Calculated properties

formula, space group, system, theory, cell volume per atom [Å³ per atom]
Lu2TiAlO6, Fm-3m, -, SevenNet-l3i5 (machine-learned potential), 10.7
Ag3In4, I4/mmm, (001) in-plane biaxial strain of +1.5%, DFT (LDA), 20.1